Calculated properties

[rev-vdW-DF2] NiCuAl3 intermetallic [P-3m1], point defect Au_Cu, 1/6 substitution (remark: doubtful: it includes the strain energy of another functional's geometry): ΔE_sub = -0.3 eV
[LAK] Ga3Al3As2Sb4 [P1], point defect Sn_Sb (site 2 of 4), 1/8 substitution (remark: doubtful: it includes the strain energy of another functional's geometry): ΔE_sub = 1.2 eV
[PBE+D3(BJ)] In3GaTeSe3 [P3m1], point defect Bi_Se (site 3 of 3), 1/12 substitution: ΔE_sub = 1.9 eV
[DFT (r2SCAN)] copper aluminum gallium selenide Cu2AlGaSe4 [I-4], point defect Bi_Se, 1/16 substitution (remark: doubtful: it includes the strain energy of another functional's geometry): ΔE_sub = 2.5 eV
[PBE+D3(BJ)] lutetium niobium selenide LuNbSe4 [P-6m2], point defect Ti_Nb, -1% biaxial strain in the (0001) plane, 1/4 doping: ΔE_sub = -0.3 eV
[optB88-vdW] gallium indium nitride Ga2InN3 [R3], point defect As_N (site 1 of 4), 1/12 substitution (remark: doubtful: it includes the strain energy of another functional's geometry): ΔE_sub = 1.7 eV
[SevenNet-l3i5 (machine-learned potential)] wurtzite magnesium telluride [P6_3mc], point defect I_Te, -0.5% biaxial strain in the (0001) plane, 1/18 doping: ΔE_sub = 0.0 eV
[DFT (PBEsol)] indium aluminum antimonide InAl2Sb3 [P1], point defect Ge_Al (site 4 of 4), 1/8 substitution (remark: doubtful: it includes the strain energy of another functional's geometry): ΔE_sub = 1.0 eV
[PBE+D3(BJ)] WMoS3Se [P3m1], point defect Bi_Se, 1/4 substitution: ΔE_sub = 2.1 eV
[r2SCAN+SOC] Zr3TiN4 [P4/mmm], Hf substituting for Zr (site 1 of 2), under +0.75% of biaxial strain in the (001) plane, 1 in 12 (remark: doubtful: it includes the strain energy of another functional's geometry): ΔE_sub = 0.1 eV
[PET-OMat-S (machine-learned potential)] Ti2GeSi3 [C2], point defect Hf_Ti (next to 3 Ge and 7 Si), 1/12 substitution: ΔE_sub = 0.3 eV
[DFT (PBEsol)] potassium silver bismuth antimonide K2AgBiSb2 [P-4m2], point defect Ge_Bi, 1/4 substitution: ΔE_sub = -0.1 eV
[PET-OMat-S (machine-learned potential)] indium gold antimonide InAuSb2 [R3m], point defect Mg_In, 1/7 substitution: ΔE_sub = 0.2 eV
[DFT (PBEsol)] Pt6ZnSn intermetallic [P4/mmm], point defect Ga_Zn, 1/4 substitution (remark: doubtful: it includes the strain energy of another functional's geometry): ΔE_sub = -0.4 eV
[DFT (PBEsol)] T2-MgAl2C2 [P-3m1], Sn substituting for Al, 1 in 12: ΔE_sub = 4.0 eV
[DFT (PBE)] β-lead fluoride, point defect Ag_Pb, 1/8 substitution: ΔE_sub = 4.5 eV
[DFT (PBE)] GaAlP2 [R3m], C substituting for P (next to 1 Al and 3 Ga), 1 in 14 (remark: doubtful: it includes the strain energy of another functional's geometry): ΔE_sub = 2.9 eV
[PBE+D3(BJ)] NbSn3S6Se2 [P-3m1], I substituting for Se, 1 in 6: ΔE_sub = 0.0 eV
[DFT (PBE)] Li6SbBi [R-3m], point defect Ge_Bi, -0.5% biaxial strain in the (0001) plane (cubic {111}), 1 in 4 substituted (remark: doubtful: it includes the strain energy of another functional's geometry): ΔE_sub = 0.9 eV
[DFT (PBEsol)] CuPt-ordered In2AsSb, point defect Sn_Sb, 1/7 substitution: ΔE_sub = 0.7 eV
[PET-MAD-S 1.6 (machine-learned potential)] Ge3Si7 [C2], point defect In_Ge (site 1 of 2), 1/9 substitution: ΔE_sub = 0.9 eV
[DFT (PBE)] HgAlInS2Se2 [C2], Sb substituting for Hg, 1 in 5: ΔE_sub = 1.5 eV
[DFT (PBE)] platinum palladium telluride PtPdTe4 [P-3m1], point defect Se_Te (next to 3 Pt), 1/16 substitution (remark: doubtful: it includes the strain energy of another functional's geometry): ΔE_sub = 0.1 eV
[DFT (r2SCAN)] LaAg2 intermetallic [Imma], point defect Mg_Ag, 1/16 substitution: ΔE_sub = 0.3 eV
[DFT (PBEsol)] GeSi2 [P3m1], point defect Sb_Ge (site 1 of 4), 1/12 substitution (remark: doubtful: it includes the strain energy of another functional's geometry): ΔE_sub = 1.0 eV
[DFT (r2SCAN)] AgMnPO4 [P-1], Sn substituting for P (site 1 of 2), 1 in 4 (remark: doubtful): ΔE_sub = 4.2 eV
[DFT (PBE)] lithium iron phosphide LiFeP [P4/nmm], point defect Ni_Fe, 1/8 substitution (remark: doubtful: it includes the strain energy of another functional's geometry): ΔE_sub = -0.3 eV
[PBE+D3(BJ)] InGaSSe [R3m], point defect I_Se, 1/7 substitution: ΔE_sub = 1.3 eV
[MACE-MPA-0 (machine-learned potential)] In3NPAs [P3m1], point defect C_N, 1/4 substitution: ΔE_sub = 1.5 eV
[DFT (r2SCAN)] Ti3Co2NiSi3 [Amm2], Hf substituting for Ti (15-fold site), 1 in 12: ΔE_sub = 0.1 eV
[SevenNet-0 (machine-learned potential)] ZrGeO4 [F222], F substituting for O (3-fold site), under +1.5% of biaxial strain in the (110) plane (on the ordered crystal's own axes), 1 in 20: ΔE_sub = -0.9 eV
[PET-OMat-S+D3(BJ) (machine-learned potential)] tarbuttite (HZn2PO5), point defect Cu_Zn (site 1 of 2), 1/8 substitution: ΔE_sub = 2.3 eV